Simulation summary

* Si vacancy near the interface of nitrided SiO2 on 4H-SiC(11-20), d = 2.2 Å into 4H-SiC from interface 1: TASK (remark: one site in one model; a metastable level in HSE06; the defect moves or rebonds away from this site; includes a wider rearrangement of the stack; a broken-symmetry spin state; the same calculation in HSE06 missed its lab check) ε(0/-1) − E$_{VBM}$, 4H-SiC 1.65 eV